First-principles data

YZr3Co6Al2 (R3m) was studied in r2SCAN+rVV10, where its E_f equals -0.26 eV/atom.

ordered In0.4Al0.6P0.8As0.2 (R3m) was studied in DFT-LDA, where its E_f equals -0.42 eV/atom.

Rb2PdAgF6 (Fm-3m) was studied in SevenNet-l3i5 (machine-learned potential), where its E_f equals -1.96 eV/atom.

Rh2ZnIn (P4/mmm) was studied in vdW-DF2, where its E_f equals -0.37 eV/atom.

Within r2SCAN meta-GGA, In5Ga2As3Sb4 (R3m) is found to have an E_f of -0.26 eV/atom.

Within HSE06 hybrid DFT, CaZnIn (I4/mmm) (remark: doubtful: it includes the strain energy of another functional's geometry) is found to have an E_f of -0.29 eV/atom.

BaMgSn2Te4 (P2/m) was studied in PET-OMAD-S (machine-learned potential), where its E_f equals -0.69 eV/atom.

Ti3In (Pmmn) was studied in PET-OMat-S (machine-learned potential), where its E_f equals -0.13 eV/atom.

TaNb2RuN4 (Pmm2) was studied in r2SCAN+SOC, where its E_f equals -0.84 eV/atom.

In5Ga2P3As4 (R3m) was studied in DFT (PBEsol), where its E_f equals -0.21 eV/atom.

Within SevenNet-0+D3(BJ) (machine-learned potential), LaSeCl (F-43m) is found to have an E_f of -2.29 eV/atom.

Within TM, CuGa5Te8 (P-42m) (remark: doubtful: it includes the strain energy of another functional's geometry) is found to have an E_f of -0.26 eV/atom.

Within PET-OMAD-S (machine-learned potential), AlPS2Se2 (P1) is found to have an E_f of -0.46 eV/atom.

Within r2SCAN meta-GGA, BaPbHf2O6 (Cm) is found to have an E_f of -3.11 eV/atom.

RuNiMgGa (F-43m) was studied in HSE06 hybrid DFT, where its E_f equals -0.35 eV/atom.

Ta4CrRu3N4 (I4mm) was studied in r2SCAN meta-GGA, where its E_f equals -0.70 eV/atom.

Within TPSS, KAsTe2 (R3m) is found to have an E_f of -0.42 eV/atom.

Tl2GeS (I-42d) was studied in r2SCAN+SOC, where its E_f equals 0.01 eV/atom.

MgZrGa6 (P4/mmm) was studied in r2SCAN+D3(BJ), where its E_f equals -0.28 eV/atom.

Within N12, HfVPd2Si4 (P4/mmm) is found to have an E_f of -0.65 eV/atom.

Ni3Sn2Pb (R32) was studied in N12, where its E_f equals -0.22 eV/atom.

Within PET-MAD-S 1.6+D3(BJ) (machine-learned potential), Cs2RbInF4 (P2/m) is found to have an E_f of -2.59 eV/atom.

AgInSn (R-3m) was studied in DFT (PBEsol), where its E_f equals 0.04 eV/atom.

Within DFT (PBEsol), RbAgO2 (C2/c) is found to have an E_f of -0.71 eV/atom.

Within HSE06+D3(BJ), ordered AlI0.5Br0.5 (C2/m) is found to have an E_f of -0.57 eV/atom.

Within PET-OMat-S (machine-learned potential), Ag2HgSnS4 (I-42m) is found to have an E_f of -0.23 eV/atom.

Within MS-B86bl, Ti2TaSn (Fm-3m) is found to have an E_f of -0.24 eV/atom.

CuAg2In (I4/mmm) was studied in DFT-LDA, where its E_f equals -0.01 eV/atom.

Within HSE06 hybrid DFT, Sr3BaS4 (P4/mmm) is found to have an E_f of -2.28 eV/atom.

Within r2SCAN meta-GGA, PbGe7 (Pmm2) is found to have an E_f of 0.09 eV/atom.

Within DFT (PBEsol), TaTiW4Mo2 (P-4m2) is found to have an E_f of -0.12 eV/atom.

Within SevenNet-l3i5 (machine-learned potential), SnP3 (R-3m) is found to have an E_f of -0.03 eV/atom.